Crystal	Space group	Case	Functional	Energy relative to the unstrained cell [meV/atom]	Uniaxial stress, positive in tension [GPa]
Mg2Sc2O5	P63/mmc	-4.5% uniaxial strain along [1-100]	r2SCAN	11.33	-6.064